DFT results

At the DFT-PBEsol level, Co2ZnGe2 (P-3m1) shows a bulk modulus of 158 GPa.
At the DFT (LDA) level, ordered ZnSn0.5Si0.5As2 (I-42m, No. 121) (P = 0.5 GPa) shows a lowest optical phonon at the zone centre (negative if imaginary) of 63.98 cm⁻¹.
At the hybrid DFT (HSE06) level, TaNb2Cr2Mo (Cmmm, No. 65) (remark: without LO-TO splitting) shows a top optical phonon of 277 cm-1.
At the PET-OMat-S (machine-learned potential) level, ordered Ta0.5Nb0.5Ti0.5Hf1.5Si2 (Pm, No. 6) shows an energy of formation of -0.77 eV/atom.